First-principles data

[r2SCAN on HSE06 geometries] wurtzite AlN (P63mc), C on N's site next to C on N's site, charge +1, spin 1/2, about Cs symmetry, nucleus: N with 4 Al at 1.86 to 1.90 Å, 3.16 Å from the atom with the most spin, mean of 2 alike (remark: this charge is never the stable one; in a test radical the isotropic part was over 25% off the all-electron value): isotropic ¹⁴N hyperfine coupling a = 5.29 MHz, axial ¹⁴N hyperfine coupling b (A∥ = a + 2b) = 1.44 MHz